Ca2YFe3O8 (space group P4/mmm)
functional: r²SCAN
crystal density: 4.521 g/cm^3
avg. NN distance rNN: 2.034 Å
a-axis lattice constant: 3.798 Å
unit cell dimension c: 11.83 Å
average nearest-neighbor distance at the 12-coordinate Ca site: 2.813 Å

MnCo5Zn6 (space group Cmmm, #65)
functional: GGA-PBEsol
mean density of states in a window of roughly ±0.4 eV centred on EF: 0.965 states/eV per atom
spin polarisation in the vicinity of the Fermi level: -49.78 %
largest on-site spin moment: 3.162 Bohr magnetons

FeSbTe (space group P21/c, #14), +2.25% strain along [100], no Poisson relaxation
functional: HSE
calculated minimum vertical band gap: 0.981 eV
harmonic average of the effective mass of holes over crystal directions: 0.443 m₀
energy relative to the unstrained structure: 6.739 meV per atom
uniaxial stress (+ tensile, − compressive): 4.797 GPa

B20 FeSi
functional: GGA-PBEsol
polycrystalline longitudinal sound velocity: 8.213 km/s
polycrystalline transverse sound velocity: 4.787 km/s
Debye temperature from elastic constants: 717.6 K
experiment: Debye temperature = 680 K (B20, from elastic constants)

C6H7NTe3 (space group P21/m)
functional: HSE06+D3
average first-shell bond length around the Te site: 2.053 Å

MnWC2 (space group P63/mmc, #194), in the MnWN2 lattice
functional: MGGAC
mean density of states in a window of roughly ±0.2 eV centred on EF: 0.325 states/eV per atom
largest on-site spin moment: 2.907 Bohr magnetons

As4PbS8 (space group F-43m, #216), at 4.5 GPa
functional: GGA-PBEsol
power reflection coefficient at 589 nm: 39.38 %
n at 589 nm: 4.269
extinction coefficient at 589 nm: 0.636
n at 193 nm: 1.274
extinction coefficient at 193 nm: 2.239

PbHg3TeSe3 (space group Cm, #8)
functional: GGA-PBEsol
cell volume per atom: 29.9 Å^3/atom

SbAsSe4 (space group P-1)
functional: r²SCAN+D3(BJ)
E_f: -0.16 eV atom⁻¹

CoP2O6 (space group P-31m, #162)
functional: r²SCAN
remark: not the ground state
single-crystal elastic constant C44: 72.33 GPa
largest on-site spin moment: 2.738 Bohr magnetons
νH: 0.263
polycrystalline longitudinal sound velocity: 8.841 km/s
polycrystalline transverse sound velocity: 5.015 km/s
Debye temperature from elastic constants: 810.0 K

SiCl2F3I (space group Cmce, #64), at 0.5 GPa
functional: HSE06+D3(BJ)
calculated minimum vertical band gap: 3.788 eV
harmonic average of the effective mass of holes over crystal directions: 1.232 m₀

InVO4 (space group Cmcm), +2% biaxial strain in the (001) plane
functional: DD-r²SCANH
calculated bandgap energy: 5.96 eV

Ga7Bi3As2Sb2 (space group R3m, #160)
functional: r²SCAN
cell volume per atom: 28.4 Å^3/atom

PbSiGe2 (space group Pmm2, #25), ε_biax = -1.5% in the (001) plane
functional: PET-OMat-S (machine-learned potential)
cell volume per atom: 26.9 Å^3/atom

Sb4SSeTe4, free-standing 2D crystal, uniaxial Δa/a0 = +1%, with a the shortest lattice vector
functional: r²SCAN
remark: doubtful
ionisation energy: 5.09 eV

Re3Si (space group Fm-3m, #225)
functional: HSE
single-crystal elastic constant C44: 63.42 GPa
νH: 0.411
polycrystalline longitudinal sound velocity: 5.009 km/s
polycrystalline transverse sound velocity: 1.945 km/s
Debye temperature from elastic constants: 273.1 K